Calculated properties

Y2O2Se (P-3m1) (on the lattice of La2O2Se) was studied in PBEsol, where its mean nearest-neighbour (NN) spacing equals 2.440 Å and its avg. NN distance at the Y site (4 neighbors) equals 2.369 Å.
Al2CdSe2Te2 (C2) (under biaxial strain of +3% in the (001) plane, other dimensions fixed) was studied in PBEsol, where its mean nearest-neighbour (NN) spacing equals 2.537 Å, its shortest Al–neighbor distance in the first coordination shell equals 2.432 Å and its distance from aluminum to the furthest atom in its first coordination sphere equals 2.649 Å.